First-principles data

| Crystal | Space group | Theory | Volume [Å³ per atom] |
|---|---|---|---|
| ordered Sn0.5Ge0.5Se | P2_1/c, no. 14 | r²SCAN+rVV10 | 25.6 |